DFT results

C14 MgCo2 (P63/mmc) by r2SCAN => average Bader charge of Mg 1.58 e, average Bader charge of Co -0.79 e
cubic perovskite SrRuO3 by r2SCAN => average Bader charge of Sr 1.64 e, average Bader charge of Ru 1.87 e, average Bader charge of O -1.17 e
Ge2 Mg5 Sn2 (Cmce) by r2SCAN => average Bader charge of Mg 1.54 e, average Bader charge of Sn -1.55 e, average Bader charge of Ge -2.30 e
ordered Ta0.5Nb1.5Se (C2/m) by r2SCAN => average Bader charge of Ta 0.25 e, average Bader charge of Nb 0.61 e, average Bader charge of Se -1.03 e
SrCaB12 (Fm-3m) by r2SCAN => average Bader charge of Sr 1.55 e, average Bader charge of Ca 1.58 e, average Bader charge of B -0.26 e
Pt2 Ti3 Zn2 (Cmmm) by r2SCAN => average Bader charge of Ti 1.31 e, average Bader charge of Pt -1.54 e, average Bader charge of Zn -0.43 e
Fr2 Hg1 Te2 (C2/m) by r2SCAN+rVV10 => average Bader charge of Fr 0.77 e, average Bader charge of Hg 0.00 e, average Bader charge of Te -0.77 e
Cu3 Ga4 In1 Y2 (P-4m2) by r2SCAN => average Bader charge of Y 1.70 e, average Bader charge of Cu -0.62 e, average Bader charge of In -0.07 e, average Bader charge of Ga -0.37 e
Mg1 Mn6 Sn6 (P6/mmm) by r2SCAN => average Bader charge of Mg 1.55 e, average Bader charge of Mn 0.29 e, average Bader charge of Sn -0.55 e
RbThSe2F (P21/m) by r2SCAN+rVV10 => average Bader charge of Rb 0.85 e, average Bader charge of Th 2.39 e, average Bader charge of Se -1.23 e, average Bader charge of F -0.79 e
MgVB4 (P6/mmm) by r2SCAN => average Bader charge of Mg 1.67 e, average Bader charge of V 1.37 e, average Bader charge of B -0.76 e
Ga1 Mo1 Pt6 (P4/mmm) by r2SCAN => average Bader charge of Mo 1.29 e, average Bader charge of Pt -0.37 e, average Bader charge of Ga 0.93 e
SrPt (Pnma) by r2SCAN => average Bader charge of Sr 1.36 e, average Bader charge of Pt -1.36 e
In2 Y3 Zn3 (Cmcm) by r2SCAN => average Bader charge of Y 1.55 e, average Bader charge of Zn -0.96 e, average Bader charge of In -0.88 e
As1 Na1 O4 Sr1 (Pnma) by r2SCAN => average Bader charge of Na 0.89 e, average Bader charge of Sr 1.67 e, average Bader charge of As 2.77 e, average Bader charge of O -1.33 e
CaSc2S4 (Pnma) by r2SCAN => average Bader charge of Ca 1.55 e, average Bader charge of Sc 1.89 e, average Bader charge of S -1.33 e
Ge1 Ni2 Se4 (Pnma) by r2SCAN => average Bader charge of Ni 0.70 e, average Bader charge of Ge 0.99 e, average Bader charge of Se -0.60 e
B4 Ca1 F2 O6 (P-1) by r2SCAN => average Bader charge of Ca 1.71 e, average Bader charge of B 2.45 e, average Bader charge of O -1.63 e, average Bader charge of F -0.86 e
α-NaOH (Cmcm) by r2SCAN+rVV10 => average Bader charge of Na 0.87 e, average Bader charge of O -1.37 e, average Bader charge of H 0.50 e
Ag2 Au3 Sn2 (P-1) by r2SCAN => average Bader charge of Ag 0.02 e, average Bader charge of Au -0.43 e, average Bader charge of Sn 0.62 e
Al2 Ge2 Sc1 (P-3m1) by r2SCAN => average Bader charge of Sc 1.52 e, average Bader charge of Al 1.79 e, average Bader charge of Ge -2.55 e
Hf1 Rh6 Zn5 (Cmmm) by r2SCAN => average Bader charge of Hf 1.75 e, average Bader charge of Rh -0.64 e, average Bader charge of Zn 0.42 e
W6Mn7 (R-3m) by r2SCAN => average Bader charge of W 0.02 e, average Bader charge of Mn -0.01 e
CuCd2(AsO4)2 (P-1) by r2SCAN+U => average Bader charge of Cu 1.26 e, average Bader charge of Cd 1.41 e, average Bader charge of As 2.81 e, average Bader charge of O -1.21 e
Ta4CTe5 (C2/m) by r2SCAN => average Bader charge of Ta 1.38 e, average Bader charge of C -2.05 e, average Bader charge of Te -0.69 e
Mg1 Ru2 Ta1 (P4/mmm) by r2SCAN => average Bader charge of Mg 1.58 e, average Bader charge of Ta 1.33 e, average Bader charge of Ru -1.45 e
Au3 Cs1 Se2 (P-3m1) by r2SCAN+rVV10 => average Bader charge of Cs 0.82 e, average Bader charge of Au -0.07 e, average Bader charge of Se -0.30 e
Ho2Ru2O7 pyrochlore by r2SCAN => average Bader charge of Ho 2.23 e, average Bader charge of Ru 1.90 e, average Bader charge of O -1.18 e
C6H6CdN4O4 (P-1) by r2SCAN+rVV10 => average Bader charge of Cd 1.40 e, average Bader charge of C 0.44 e, average Bader charge of O -1.11 e, average Bader charge of N -0.36 e, average Bader charge of H 0.30 e
Cu1 Pt2 Zn8 (Immm) by r2SCAN => average Bader charge of Pt -1.18 e, average Bader charge of Cu -0.15 e, average Bader charge of Zn 0.31 e
Br4 Cd1 Ga1 I1 (C2/m) by r2SCAN+rVV10 => average Bader charge of Cd 0.93 e, average Bader charge of Ga 1.40 e, average Bader charge of I -0.35 e, average Bader charge of Br -0.50 e
NdMn2Ge2 (I4/mmm) by r2SCAN => average Bader charge of Nd 1.53 e, average Bader charge of Mn 0.43 e, average Bader charge of Ge -1.19 e